Simulation summary

With PBEsol ΔSCF on r2SCAN+rVV10 geometries, we obtain for a surface F atom (bonded to Hf; 0.5 Å below the adsorbate-free surface's top heavy atom) beside intact adsorbed XeF2 on fluorinated monoclinic HfO2(-111), with 18.3 F per nm² (coverage 0.76 per nm²) (remark: its lab check passed, but had no case like this; the surface is metastable, as it has a lower form; a bond of the surface opens) a F 1s BE (vs. E_vac of the adsorbate-free surface, one-point calibration to experiment) of 691.05 eV.